Relaxed structures from a DFT study of F on C's site at the threading edge (a-type) dislocation in SiC (P63mc)

They can include metastable forms and reference structures, such as a clean host or a free molecule. Learned potentials proposed many of the starting structures, and made any amorphous part.

The defect in the perfect supercell (C239FSi240, charge +1), relaxed in r2SCAN:
480
Lattice="15.3883 -15.992 0 15.3883 15.992 0 0 0 10.0766" pbc="T T T"
Si 13.808 -13.304 0.025
Si 12.297 -10.649 0.009
Si 15.361 -10.604 0.016
Si 18.464 -10.644 0.015
Si 13.841 -7.977 0.005
Si 16.928 -7.984 0.007
Si 20.005 -7.995 0.004
Si 15.39 -5.326 0.001
Si 18.467 -5.328 0.002
Si 21.543 -5.333 0.002
Si 24.619 -5.335 0.002
Si 16.929 -2.664 -0.001
Si 20.004 -2.666 0.001
Si 23.077 -2.669 0.004
Si 26.149 -2.673 0.008
Si 21.535 -0.001 0.002
Si 24.598 -0.003 0.008
Si 27.634 -0.006 0.017
Si 23.074 2.666 0.003
Si 26.141 2.67 0.011
Si 24.615 5.333 0.002
Si 7.695 7.993 -0.001
Si 12.309 10.66 0.003
Si 13.833 13.319 0.015
Si 16.861 -13.075 0.128
Si 30.525 -0.069 0.128
C 4.617 -2.67 1.85
C 3.035 0.025 1.772
C 6.16 0.002 1.85
C 13.838 -13.321 1.908
C 16.91 -13.283 1.942
C 12.307 -10.658 1.897
C 18.463 -10.657 1.901
C 15.382 -10.646 1.908
C 7.695 -7.998 1.882
C 10.771 -7.995 1.887
C 13.847 -7.989 1.894
C 16.927 -7.993 1.896
C 20.006 -7.996 1.891
C 6.158 -5.333 1.871
C 9.236 -5.332 1.877
C 12.312 -5.328 1.885
C 15.39 -5.329 1.889
C 18.467 -5.331 1.891
C 21.544 -5.333 1.891
C 24.621 -5.333 1.891
C 7.699 -2.667 1.864
C 10.776 -2.665 1.876
C 13.852 -2.665 1.883
C 16.929 -2.665 1.888
C 20.005 -2.666 1.89
C 23.08 -2.667 1.893
C 26.156 -2.668 1.897
C 9.238 0 1.87
C 12.315 0 1.879
C 15.391 0 1.884
C 18.466 0 1.887
C 21.54 -0.001 1.891
C 24.612 -0.002 1.896
C 27.682 -0.003 1.909
C 30.73 -0.008 1.942
C 4.617 2.664 1.872
C 7.697 2.664 1.873
C 10.775 2.665 1.878
C 13.852 2.666 1.882
C 16.928 2.665 1.884
C 20.004 2.665 1.887
C 23.079 2.665 1.891
C 26.153 2.666 1.898
C 6.156 5.329 1.884
C 9.235 5.33 1.882
C 12.313 5.331 1.883
C 15.39 5.331 1.883
C 18.466 5.331 1.883
C 21.543 5.33 1.885
C 24.619 5.33 1.89
C 7.695 7.994 1.888
C 10.773 7.995 1.886
C 13.851 7.996 1.884
C 16.929 7.996 1.881
C 20.006 7.995 1.879
C 12.31 10.66 1.89
C 15.39 10.662 1.883
C 18.468 10.661 1.873
C 13.843 13.327 1.901
C 16.928 13.327 1.872
Si 4.612 -0.885 2.441
Si 13.841 -11.537 2.538
Si 9.232 -8.884 2.518
Si 12.308 -8.878 2.525
Si 15.383 -8.868 2.533
Si 18.468 -8.875 2.529
Si 21.546 -8.885 2.519
Si 7.698 -6.221 2.508
Si 10.774 -6.217 2.515
Si 13.849 -6.212 2.521
Si 16.928 -6.213 2.524
Si 20.006 -6.218 2.523
Si 23.082 -6.221 2.521
Si 6.163 -3.556 2.494
Si 9.239 -3.555 2.504
Si 12.314 -3.552 2.513
Si 15.39 -3.551 2.518
Si 18.466 -3.553 2.521
Si 21.541 -3.555 2.522
Si 24.616 -3.558 2.525
Si 1.534 -0.891 2.488
Si 7.701 -0.892 2.493
Si 10.778 -0.889 2.507
Si 13.853 -0.888 2.514
Si 16.928 -0.888 2.518
Si 20.002 -0.889 2.521
Si 23.074 -0.891 2.525
Si 26.142 -0.893 2.534
Si 3.078 1.782 2.488
Si 6.162 1.774 2.498
Si 9.238 1.775 2.505
Si 12.314 1.777 2.511
Si 15.39 1.777 2.515
Si 18.465 1.776 2.518
Si 21.539 1.776 2.521
Si 24.612 1.776 2.527
Si 27.683 1.777 2.539
Si 4.621 4.444 2.517
Si 7.699 4.441 2.511
Si 10.775 4.441 2.512
Si 13.852 4.442 2.514
Si 16.928 4.442 2.515
Si 20.004 4.442 2.517
Si 23.079 4.442 2.52
Si 26.154 4.445 2.527
Si 9.235 7.106 2.517
Si 12.313 7.106 2.516
Si 15.39 7.106 2.514
Si 18.468 7.106 2.513
Si 21.544 7.107 2.514
Si 10.771 9.769 2.521
Si 13.851 9.77 2.517
Si 16.93 9.771 2.511
Si 20.009 9.771 2.506
Si 12.302 12.43 2.529
Si 15.389 12.434 2.516
Si 18.471 12.435 2.498
Si 15.363 -14.201 2.559
Si 16.924 -11.509 2.573
Si 29.2 -0.906 2.573
C 4.632 -0.897 4.337
C 15.388 -14.215 4.441
C 13.85 -11.551 4.431
C 9.236 -8.887 4.412
C 12.313 -8.885 4.418
C 15.389 -8.884 4.426
C 18.467 -8.887 4.423
C 21.545 -8.886 4.413
C 7.7 -6.223 4.402
C 10.777 -6.221 4.409
C 13.852 -6.219 4.415
C 16.929 -6.22 4.418
C 20.006 -6.221 4.417
C 23.083 -6.221 4.415
C 6.167 -3.56 4.385
C 9.241 -3.557 4.398
C 12.316 -3.555 4.407
C 15.392 -3.555 4.413
C 18.468 -3.555 4.415
C 21.544 -3.556 4.417
C 24.621 -3.555 4.419
C 1.547 -0.887 4.387
C 7.707 -0.894 4.385
C 10.779 -0.89 4.4
C 13.854 -0.889 4.408
C 16.929 -0.89 4.412
C 20.005 -0.89 4.415
C 23.081 -0.89 4.419
C 26.158 -0.89 4.427
C 3.081 1.769 4.387
C 6.16 1.775 4.393
C 9.237 1.775 4.4
C 12.314 1.776 4.405
C 15.39 1.776 4.409
C 18.467 1.776 4.412
C 21.543 1.776 4.415
C 24.62 1.775 4.421
C 27.699 1.776 4.432
C 4.617 4.441 4.41
C 7.697 4.441 4.406
C 10.774 4.442 4.407
C 13.851 4.442 4.408
C 16.928 4.442 4.409
C 20.005 4.441 4.411
C 23.083 4.441 4.415
C 26.161 4.441 4.421
C 9.235 7.107 4.411
C 12.312 7.108 4.41
C 15.39 7.108 4.409
C 18.468 7.107 4.407
C 21.546 7.106 4.408
C 10.773 9.773 4.415
C 13.851 9.773 4.412
C 16.929 9.773 4.405
C 20.009 9.771 4.4
C 12.312 12.438 4.423
C 15.389 12.439 4.409
C 18.47 12.436 4.393
C 16.928 -11.551 4.454
C 29.238 -0.889 4.454
Si 12.307 -10.659 5.046
Si 7.696 -7.998 5.031
Si 10.772 -7.995 5.037
Si 13.849 -7.992 5.043
Si 16.929 -7.993 5.045
Si 20.009 -7.996 5.042
Si 6.163 -5.336 5.02
Si 9.238 -5.333 5.027
Si 12.313 -5.33 5.034
Si 15.39 -5.329 5.039
Si 18.468 -5.33 5.041
Si 21.545 -5.332 5.04
Si 24.622 -5.333 5.04
Si 4.631 -2.672 4.993
Si 7.705 -2.67 5.014
Si 10.778 -2.667 5.026
Si 13.853 -2.665 5.033
Si 16.929 -2.665 5.037
Si 20.005 -2.666 5.04
Si 23.081 -2.667 5.042
Si 26.157 -2.669 5.046
Si 3.11 -0.019 4.972
Si 6.17 -0.009 4.993
Si 9.243 -0.003 5.019
Si 12.317 -0.001 5.029
Si 15.391 0 5.034
Si 18.466 0 5.037
Si 21.541 -0.001 5.04
Si 24.616 -0.001 5.046
Si 4.623 2.663 5.018
Si 7.701 2.664 5.023
Si 10.777 2.664 5.028
Si 13.852 2.665 5.032
Si 16.928 2.665 5.034
Si 20.003 2.665 5.037
Si 23.079 2.665 5.041
Si 26.155 2.666 5.048
Si 6.161 5.33 5.033
Si 9.237 5.33 5.032
Si 12.314 5.33 5.032
Si 15.39 5.329 5.033
Si 18.466 5.33 5.033
Si 21.543 5.33 5.035
Si 24.619 5.331 5.04
Si 7.697 7.995 5.037
Si 10.774 7.994 5.036
Si 13.852 7.994 5.034
Si 16.929 7.994 5.031
Si 20.007 7.994 5.029
Si 12.312 10.658 5.04
Si 15.391 10.657 5.032
Si 18.471 10.657 5.023
Si 16.932 13.323 5.018
Si 13.845 -13.325 5.06
Si 16.938 -13.344 5.057
Si 15.386 -10.656 5.058
Si 18.474 -10.66 5.052
Si 0.02 -0.001 5.057
Si 27.692 -0.001 5.058
Si 13.851 13.319 5.052
C 3.172 -0.054 6.829
C 12.312 -10.664 6.935
C 15.393 -10.669 6.942
C 18.47 -10.67 6.942
C 7.699 -8.001 6.92
C 10.775 -7.998 6.925
C 13.852 -7.998 6.931
C 16.93 -7.999 6.934
C 20.006 -8 6.931
C 6.167 -5.341 6.908
C 9.24 -5.335 6.915
C 12.316 -5.332 6.922
C 15.392 -5.332 6.928
C 18.468 -5.333 6.929
C 21.545 -5.333 6.929
C 24.623 -5.332 6.929
C 4.645 -2.687 6.883
C 7.709 -2.673 6.903
C 10.781 -2.668 6.914
C 13.855 -2.667 6.922
C 16.93 -2.667 6.926
C 20.006 -2.667 6.928
C 23.083 -2.667 6.931
C 26.162 -2.666 6.934
C 6.189 -0.013 6.883
C 9.249 -0.004 6.907
C 12.319 -0.001 6.917
C 15.392 -0.001 6.922
C 18.467 -0.001 6.925
C 21.544 -0.001 6.929
C 24.622 -0.001 6.934
C 27.707 -0.001 6.943
C 4.622 2.662 6.911
C 7.7 2.663 6.912
C 10.776 2.665 6.917
C 13.852 2.665 6.92
C 16.928 2.665 6.923
C 20.005 2.664 6.925
C 23.082 2.664 6.929
C 26.161 2.664 6.936
C 6.158 5.329 6.923
C 9.236 5.33 6.92
C 12.313 5.331 6.921
C 15.39 5.331 6.921
C 18.467 5.33 6.922
C 21.544 5.329 6.924
C 24.622 5.328 6.928
C 7.696 7.995 6.926
C 10.774 7.996 6.925
C 13.851 7.996 6.923
C 16.928 7.995 6.919
C 20.007 7.994 6.918
C 12.314 10.662 6.93
C 15.391 10.661 6.921
C 18.47 10.658 6.912
C 13.858 13.327 6.942
C 16.932 13.324 6.911
C 16.948 -13.369 6.97
C 13.856 -13.331 6.954
C 0.046 0.002 6.97
Si 4.632 -4.458 7.532
Si 7.703 -4.449 7.541
Si 10.777 -4.443 7.549
Si 3.115 -1.817 7.501
Si 6.175 -1.787 7.525
Si 9.245 -1.78 7.54
Si 12.317 -1.777 7.549
Si 1.7 0.795 7.539
Si 4.67 0.876 7.501
Si 7.717 0.884 7.531
Si 10.783 0.887 7.545
Si 6.164 3.552 7.545
Si 9.239 3.553 7.547
Si 18.469 8.88 7.547
Si 21.549 8.878 7.546
Si 16.933 11.544 7.544
Si 12.306 -12.436 7.569
Si 15.399 -12.445 7.57
Si 18.471 -12.45 7.558
Si 10.769 -9.772 7.561
Si 13.847 -9.771 7.565
Si 16.93 -9.771 7.565
Si 20.011 -9.775 7.56
Si 9.235 -7.11 7.552
Si 12.311 -7.106 7.557
Si 15.39 -7.106 7.562
Si 18.469 -7.107 7.562
Si 21.546 -7.109 7.559
Si 13.853 -4.442 7.555
Si 16.93 -4.442 7.559
Si 20.006 -4.443 7.56
Si 23.083 -4.444 7.561
Si 26.16 -4.445 7.561
Si 15.392 -1.777 7.554
Si 18.467 -1.777 7.558
Si 21.543 -1.778 7.56
Si 24.619 -1.779 7.564
Si 27.698 -1.781 7.566
Si 13.855 0.888 7.551
Si 16.929 0.888 7.555
Si 20.004 0.888 7.558
Si 23.078 0.888 7.562
Si 26.155 0.888 7.567
Si 29.248 0.882 7.571
Si 12.315 3.554 7.55
Si 15.39 3.553 7.553
Si 18.466 3.553 7.554
Si 21.541 3.553 7.557
Si 24.617 3.554 7.562
Si 7.699 6.218 7.554
Si 10.775 6.218 7.553
Si 13.852 6.218 7.553
Si 16.928 6.218 7.552
Si 20.005 6.217 7.552
Si 23.082 6.217 7.555
Si 9.235 8.883 7.558
Si 12.313 8.882 7.556
Si 15.391 8.881 7.552
Si 13.854 11.546 7.559
Si 15.401 14.216 7.558
C 9.233 -7.108 9.446
C 4.628 -4.458 9.427
C 7.7 -4.447 9.435
C 10.774 -4.441 9.443
C 13.852 -4.441 9.45
C 3.104 -1.825 9.393
C 6.169 -1.784 9.421
C 9.242 -1.778 9.435
C 12.316 -1.777 9.444
C 15.392 -1.777 9.449
C 4.672 0.889 9.393
C 7.715 0.887 9.426
C 10.782 0.889 9.439
C 13.854 0.889 9.445
C 16.928 0.889 9.449
C 6.151 3.552 9.44
C 9.235 3.554 9.441
C 12.313 3.555 9.445
C 15.39 3.555 9.447
C 18.465 3.554 9.449
C 7.694 6.217 9.449
C 10.774 6.22 9.448
C 13.851 6.22 9.447
C 16.928 6.22 9.446
C 20.004 6.219 9.447
C 23.081 6.217 9.449
C 15.39 8.886 9.447
C 18.466 8.884 9.441
C 21.547 8.878 9.441
C 16.926 11.555 9.44
C 18.44 -12.469 9.465
C 12.292 -12.429 9.464
C 15.344 -12.38 9.471
C 10.765 -9.769 9.455
C 13.83 -9.751 9.46
C 16.923 -9.768 9.463
C 20.003 -9.781 9.456
C 12.306 -7.1 9.452
C 15.388 -7.105 9.457
C 18.468 -7.107 9.457
C 21.543 -7.112 9.454
C 16.929 -4.442 9.453
C 20.006 -4.444 9.454
C 23.082 -4.445 9.455
C 26.159 -4.444 9.456
C 18.467 -1.777 9.452
C 21.542 -1.778 9.455
C 24.617 -1.778 9.459
C 27.691 -1.777 9.463
C 20.002 0.888 9.452
C 23.072 0.889 9.456
C 26.13 0.893 9.462
C 29.164 0.897 9.471
C 21.54 3.554 9.452
C 24.613 3.556 9.457
C 9.233 8.882 9.452
C 12.313 8.887 9.451
C 13.855 11.556 9.455
C 15.402 14.252 9.465
F 16.298 -14.741 9.939
Si 3.136 -0.033 9.891
Si 4.641 -2.689 10.042
Si 6.189 -0.008 10.042
Si 7.695 -7.999 10.07
Si 10.769 -7.991 10.075
Si 6.165 -5.34 10.059
Si 9.238 -5.332 10.066
Si 12.311 -5.325 10.073
Si 7.707 -2.671 10.053
Si 10.778 -2.665 10.065
Si 13.853 -2.664 10.072
Si 9.248 -0.001 10.058
Si 12.318 0 10.067
Si 15.391 0.001 10.072
Si 18.465 0 10.075
Si 4.628 2.649 10.067
Si 7.7 2.662 10.06
Si 10.777 2.665 10.066
Si 13.852 2.665 10.07
Si 16.927 2.665 10.072
Si 20.002 2.665 10.075
Si 6.16 5.327 10.074
Si 9.236 5.33 10.07
Si 12.313 5.33 10.071
Si 15.39 5.33 10.071
Si 18.466 5.33 10.071
Si 21.541 5.33 10.073
Si 10.773 7.995 10.074
Si 13.852 7.995 10.073
Si 16.929 7.995 10.069
Si 20.006 7.994 10.067
Si 15.393 10.659 10.073
Si 18.472 10.659 10.06
Si 16.947 13.325 10.067

The defect in the perfect supercell (C239FSi240, charge +2, net moment 1 μB), relaxed in r2SCAN:
480
Lattice="15.3883 -15.992 0 15.3883 15.992 0 0 0 10.0766" pbc="T T T"
Si 13.814 -13.307 0.013
Si 12.297 -10.651 0.003
Si 15.367 -10.616 0.005
Si 18.465 -10.639 0.006
Si 13.844 -7.981 0.001
Si 16.927 -7.983 0.002
Si 20.005 -7.992 0
Si 15.39 -5.325 -0.001
Si 18.467 -5.327 0
Si 21.542 -5.331 0
Si 24.618 -5.333 0
Si 20.003 -2.665 -0.001
Si 23.076 -2.668 0
Si 26.148 -2.672 0.002
Si 3.314 -0.136 0.036
Si 21.537 -0.001 0
Si 24.602 -0.002 0.002
Si 27.647 -0.005 0.006
Si 4.631 2.667 0.003
Si 23.074 2.666 0
Si 26.142 2.67 0.003
Si 24.615 5.332 0
Si 12.306 10.659 0
Si 13.829 13.316 0.006
Si 16.933 13.314 0.003
Si 16.882 -13.1 0.099
Si 30.556 -0.075 0.1
C 13.838 -13.321 1.893
C 16.917 -13.31 1.913
C 12.306 -10.658 1.89
C 15.382 -10.653 1.893
C 18.465 -10.66 1.89
C 7.695 -7.998 1.885
C 10.771 -7.995 1.887
C 13.847 -7.992 1.889
C 16.927 -7.995 1.89
C 20.006 -7.997 1.888
C 6.159 -5.335 1.881
C 9.236 -5.332 1.884
C 12.312 -5.33 1.886
C 15.389 -5.33 1.888
C 18.467 -5.331 1.888
C 21.544 -5.332 1.888
C 24.621 -5.332 1.888
C 4.622 -2.673 1.875
C 7.7 -2.668 1.88
C 10.776 -2.666 1.883
C 13.852 -2.665 1.886
C 16.928 -2.666 1.887
C 20.005 -2.666 1.888
C 23.081 -2.667 1.889
C 26.157 -2.666 1.89
C 3.071 0.004 1.863
C 6.166 -0.001 1.875
C 9.24 0 1.881
C 12.315 0 1.884
C 15.39 0 1.886
C 18.466 0 1.887
C 21.541 -0.001 1.888
C 24.615 0 1.89
C 27.688 0 1.893
C 30.756 0 1.913
C 4.62 2.665 1.881
C 7.697 2.665 1.882
C 10.775 2.666 1.884
C 13.851 2.666 1.885
C 16.927 2.665 1.886
C 20.003 2.665 1.887
C 23.079 2.665 1.888
C 26.154 2.666 1.89
C 6.157 5.33 1.886
C 9.235 5.33 1.885
C 12.312 5.331 1.885
C 15.389 5.331 1.885
C 18.466 5.331 1.886
C 21.542 5.33 1.886
C 24.619 5.331 1.888
C 7.695 7.995 1.887
C 10.773 7.996 1.886
C 13.851 7.996 1.886
C 16.928 7.996 1.885
C 20.005 7.995 1.884
C 12.311 10.661 1.888
C 15.389 10.661 1.886
C 18.468 10.66 1.882
C 13.847 13.326 1.89
C 16.929 13.324 1.881
Si 15.361 -14.2 2.533
Si 13.838 -11.536 2.526
Si 16.924 -11.51 2.543
Si 9.232 -8.884 2.518
Si 12.307 -8.877 2.521
Si 15.384 -8.868 2.524
Si 18.468 -8.872 2.522
Si 21.547 -8.881 2.519
Si 7.7 -6.224 2.515
Si 10.775 -6.218 2.517
Si 13.85 -6.212 2.52
Si 16.928 -6.212 2.52
Si 20.006 -6.216 2.52
Si 23.082 -6.219 2.519
Si 6.171 -3.565 2.513
Si 9.243 -3.558 2.514
Si 12.316 -3.553 2.517
Si 15.391 -3.551 2.518
Si 18.466 -3.552 2.519
Si 21.541 -3.554 2.52
Si 24.615 -3.557 2.521
Si 1.534 -0.906 2.506
Si 4.65 -0.907 2.507
Si 7.713 -0.895 2.512
Si 10.782 -0.89 2.515
Si 13.854 -0.888 2.517
Si 16.928 -0.888 2.518
Si 20.002 -0.889 2.519
Si 23.074 -0.89 2.521
Si 26.142 -0.893 2.525
Si 29.201 -0.905 2.544
Si 3.091 1.79 2.506
Si 6.17 1.777 2.513
Si 9.243 1.777 2.514
Si 12.316 1.777 2.516
Si 15.39 1.777 2.517
Si 18.465 1.776 2.518
Si 21.538 1.776 2.519
Si 24.61 1.777 2.521
Si 27.68 1.779 2.526
Si 7.701 4.444 2.516
Si 10.776 4.442 2.516
Si 13.852 4.441 2.517
Si 16.927 4.441 2.517
Si 20.003 4.441 2.518
Si 23.078 4.442 2.519
Si 26.152 4.446 2.522
Si 4.624 4.45 2.519
Si 9.235 7.108 2.518
Si 12.312 7.106 2.517
Si 15.389 7.104 2.517
Si 18.466 7.104 2.516
Si 21.544 7.105 2.517
Si 10.769 9.77 2.519
Si 13.848 9.768 2.518
Si 16.928 9.766 2.516
Si 20.009 9.766 2.514
Si 12.3 12.43 2.522
Si 15.384 12.428 2.519
Si 18.473 12.426 2.513
C 15.384 -14.213 4.416
C 13.848 -11.549 4.419
C 16.926 -11.541 4.424
C 9.234 -8.885 4.412
C 12.311 -8.884 4.414
C 15.388 -8.882 4.417
C 18.467 -8.885 4.416
C 21.545 -8.886 4.413
C 7.698 -6.222 4.409
C 10.775 -6.22 4.411
C 13.851 -6.218 4.413
C 16.928 -6.22 4.414
C 20.006 -6.22 4.414
C 23.083 -6.22 4.413
C 6.163 -3.559 4.404
C 9.239 -3.556 4.408
C 12.314 -3.554 4.411
C 15.39 -3.554 4.413
C 18.467 -3.555 4.413
C 21.544 -3.555 4.414
C 24.621 -3.555 4.415
C 1.541 -0.889 4.396
C 4.634 -0.898 4.388
C 7.704 -0.892 4.404
C 10.777 -0.89 4.409
C 13.853 -0.889 4.411
C 16.928 -0.889 4.412
C 20.004 -0.89 4.413
C 23.08 -0.89 4.415
C 26.156 -0.889 4.417
C 29.229 -0.892 4.424
C 3.079 1.775 4.396
C 6.159 1.775 4.406
C 9.236 1.776 4.408
C 12.313 1.776 4.41
C 15.389 1.776 4.411
C 18.466 1.776 4.412
C 21.542 1.776 4.413
C 24.619 1.776 4.415
C 27.696 1.777 4.419
C 4.617 4.441 4.412
C 7.696 4.442 4.41
C 10.774 4.442 4.41
C 13.851 4.442 4.411
C 16.928 4.442 4.411
C 20.004 4.442 4.412
C 23.081 4.442 4.413
C 26.159 4.442 4.415
C 9.234 7.107 4.412
C 12.312 7.108 4.412
C 15.389 7.108 4.411
C 18.467 7.107 4.411
C 21.544 7.107 4.411
C 10.773 9.773 4.413
C 13.85 9.773 4.412
C 16.929 9.773 4.41
C 20.007 9.772 4.409
C 12.31 12.438 4.416
C 15.389 12.439 4.412
C 18.469 12.438 4.406
Si 13.836 -13.32 5.041
Si 16.928 -13.318 5.008
Si 12.302 -10.656 5.039
Si 18.474 -10.653 5.041
Si 15.38 -10.65 5.043
Si 7.694 -7.999 5.035
Si 10.77 -7.994 5.037
Si 13.846 -7.99 5.038
Si 16.928 -7.99 5.039
Si 20.009 -7.992 5.038
Si 6.162 -5.339 5.031
Si 9.237 -5.333 5.034
Si 12.312 -5.329 5.036
Si 15.39 -5.328 5.038
Si 18.467 -5.328 5.038
Si 21.544 -5.33 5.038
Si 24.621 -5.332 5.038
Si 4.629 -2.68 5.022
Si 7.705 -2.671 5.03
Si 10.779 -2.666 5.033
Si 13.853 -2.664 5.036
Si 16.929 -2.664 5.037
Si 20.004 -2.665 5.038
Si 23.079 -2.666 5.039
Si 26.154 -2.668 5.04
Si 3.101 -0.013 4.98
Si 6.176 -0.003 5.022
Si 9.246 -0.001 5.031
Si 12.318 0 5.034
Si 15.391 0 5.036
Si 18.465 0 5.037
Si 21.539 0 5.038
Si 24.612 0 5.039
Si 27.683 0.001 5.043
Si 4.627 2.669 5.026
Si 7.705 2.667 5.031
Si 10.779 2.666 5.034
Si 13.853 2.665 5.035
Si 16.928 2.664 5.036
Si 20.002 2.665 5.037
Si 23.076 2.666 5.038
Si 26.149 2.669 5.04
Si 6.163 5.334 5.035
Si 9.239 5.332 5.035
Si 12.314 5.33 5.035
Si 15.39 5.328 5.035
Si 18.465 5.328 5.035
Si 21.541 5.329 5.036
Si 24.616 5.332 5.037
Si 7.698 7.997 5.037
Si 10.774 7.995 5.036
Si 13.851 7.992 5.035
Si 16.928 7.991 5.034
Si 20.005 7.991 5.034
Si 12.31 10.656 5.038
Si 15.389 10.653 5.034
Si 18.469 10.652 5.032
Si 13.846 13.316 5.041
Si 16.93 13.316 5.026
Si 15.381 15.987 5.009
C 13.848 -13.327 6.936
C 16.93 -13.324 6.922
C 12.309 -10.661 6.928
C 15.388 -10.662 6.93
C 18.466 -10.667 6.932
C 7.696 -7.998 6.923
C 10.773 -7.996 6.925
C 13.85 -7.995 6.926
C 16.928 -7.997 6.928
C 20.005 -7.999 6.927
C 6.162 -5.336 6.919
C 9.237 -5.333 6.922
C 12.313 -5.331 6.924
C 15.39 -5.331 6.926
C 18.467 -5.332 6.926
C 21.544 -5.333 6.926
C 24.622 -5.331 6.926
C 4.63 -2.675 6.911
C 7.703 -2.67 6.918
C 10.777 -2.667 6.921
C 13.853 -2.666 6.924
C 16.929 -2.666 6.925
C 20.005 -2.667 6.926
C 23.082 -2.667 6.927
C 26.16 -2.665 6.928
C 3.127 -0.028 6.875
C 6.171 -0.007 6.911
C 9.242 -0.002 6.919
C 12.315 -0.001 6.922
C 15.391 -0.001 6.924
C 18.466 -0.001 6.925
C 21.542 -0.001 6.926
C 24.619 -0.001 6.927
C 27.699 0 6.931
C 4.618 2.662 6.922
C 7.697 2.664 6.921
C 10.774 2.665 6.922
C 13.851 2.665 6.923
C 16.928 2.665 6.924
C 20.004 2.665 6.925
C 23.081 2.665 6.926
C 26.157 2.665 6.928
C 6.156 5.329 6.924
C 9.235 5.331 6.923
C 12.312 5.331 6.924
C 15.389 5.331 6.924
C 18.466 5.33 6.924
C 21.543 5.33 6.925
C 24.62 5.33 6.926
C 7.695 7.995 6.925
C 10.773 7.997 6.925
C 13.851 7.997 6.924
C 16.928 7.996 6.923
C 20.006 7.995 6.923
C 12.312 10.663 6.927
C 15.39 10.662 6.923
C 18.468 10.661 6.921
C 13.853 13.33 6.932
C 16.931 13.328 6.922
C 15.387 15.989 6.922
Si 1.585 0.862 7.288
Si 18.474 -12.438 7.547
Si 4.626 -4.458 7.545
Si 3.097 -1.804 7.525
Si 6.172 -1.786 7.543
Si 4.65 0.885 7.525
Si 7.714 0.888 7.545
Si 15.391 14.208 7.547
Si 12.297 -12.431 7.559
Si 15.377 -12.429 7.551
Si 10.765 -9.77 7.557
Si 13.841 -9.765 7.557
Si 16.927 -9.766 7.557
Si 20.011 -9.77 7.555
Si 9.233 -7.109 7.555
Si 12.309 -7.104 7.556
Si 15.388 -7.103 7.558
Si 18.468 -7.104 7.558
Si 21.546 -7.107 7.557
Si 7.702 -4.448 7.551
Si 10.776 -4.443 7.554
Si 13.852 -4.44 7.556
Si 16.929 -4.44 7.557
Si 20.005 -4.441 7.558
Si 23.081 -4.443 7.558
Si 26.158 -4.445 7.558
Si 9.244 -1.779 7.551
Si 12.317 -1.777 7.554
Si 15.391 -1.776 7.556
Si 18.466 -1.776 7.557
Si 21.541 -1.777 7.558
Si 24.616 -1.778 7.558
Si 27.692 -1.78 7.557
Si 10.782 0.889 7.552
Si 13.854 0.889 7.555
Si 16.928 0.888 7.556
Si 20.002 0.888 7.557
Si 23.075 0.889 7.558
Si 26.148 0.891 7.557
Si 29.223 0.893 7.551
Si 6.167 3.557 7.551
Si 9.241 3.556 7.553
Si 12.315 3.554 7.554
Si 15.39 3.553 7.555
Si 18.465 3.553 7.556
Si 21.539 3.553 7.557
Si 24.613 3.556 7.558
Si 7.7 6.221 7.555
Si 10.776 6.219 7.555
Si 13.851 6.217 7.555
Si 16.927 6.216 7.555
Si 20.003 6.216 7.555
Si 23.079 6.218 7.556
Si 9.235 8.884 7.557
Si 12.312 8.882 7.556
Si 15.389 8.879 7.554
Si 18.467 8.878 7.553
Si 21.546 8.878 7.553
Si 13.85 11.544 7.555
Si 16.93 11.539 7.551
C 9.233 -7.109 9.449
C 4.624 -4.458 9.44
C 7.699 -4.446 9.445
C 10.774 -4.442 9.448
C 3.093 -1.809 9.425
C 6.167 -1.783 9.44
C 9.24 -1.778 9.445
C 12.315 -1.777 9.448
C 4.652 0.892 9.425
C 7.713 0.89 9.44
C 10.78 0.889 9.447
C 13.853 0.889 9.449
C 6.152 3.551 9.446
C 9.235 3.555 9.447
C 12.312 3.555 9.449
C 15.389 3.555 9.45
C 18.465 3.554 9.45
C 7.694 6.217 9.45
C 10.773 6.22 9.45
C 13.851 6.221 9.45
C 16.927 6.22 9.449
C 20.004 6.219 9.449
C 23.081 6.218 9.45
C 15.389 8.887 9.449
C 18.465 8.884 9.447
C 21.546 8.879 9.447
C 16.927 11.555 9.446
C 18.447 -12.471 9.451
C 12.298 -12.432 9.454
C 15.361 -12.414 9.454
C 10.767 -9.771 9.452
C 13.836 -9.761 9.452
C 16.924 -9.772 9.454
C 20.003 -9.781 9.451
C 12.308 -7.104 9.451
C 15.388 -7.107 9.453
C 18.467 -7.109 9.453
C 21.543 -7.112 9.452
C 13.851 -4.442 9.45
C 16.929 -4.443 9.452
C 20.005 -4.443 9.452
C 23.082 -4.444 9.452
C 26.16 -4.443 9.452
C 15.391 -1.777 9.45
C 18.467 -1.777 9.451
C 21.543 -1.778 9.452
C 24.619 -1.777 9.453
C 27.695 -1.775 9.454
C 16.928 0.889 9.45
C 20.003 0.889 9.451
C 23.076 0.889 9.452
C 26.142 0.893 9.453
C 29.201 0.899 9.454
C 21.541 3.554 9.451
C 24.615 3.555 9.452
C 9.233 8.883 9.451
C 12.313 8.887 9.451
C 13.855 11.555 9.45
C 15.406 14.248 9.451
F 1.149 1.113 9.765
Si 7.696 -8 10.073
Si 10.77 -7.992 10.075
Si 6.168 -5.344 10.071
Si 9.24 -5.334 10.072
Si 12.313 -5.327 10.074
Si 4.656 -2.703 10.068
Si 7.714 -2.675 10.069
Si 10.781 -2.667 10.072
Si 13.854 -2.664 10.074
Si 16.929 -2.664 10.075
Si 6.209 -0.014 10.068
Si 9.253 -0.003 10.07
Si 12.319 0 10.073
Si 15.391 0 10.074
Si 18.465 0 10.075
Si 7.705 2.667 10.071
Si 10.778 2.666 10.072
Si 13.853 2.665 10.073
Si 16.927 2.665 10.074
Si 20.001 2.665 10.075
Si 6.161 5.332 10.075
Si 9.237 5.332 10.073
Si 12.313 5.331 10.074
Si 15.389 5.329 10.074
Si 18.465 5.329 10.074
Si 21.541 5.33 10.074
Si 7.695 7.996 10.075
Si 10.772 7.996 10.075
Si 13.85 7.994 10.074
Si 16.927 7.992 10.073
Si 20.006 7.992 10.072
Si 15.389 10.655 10.075
Si 18.469 10.653 10.071
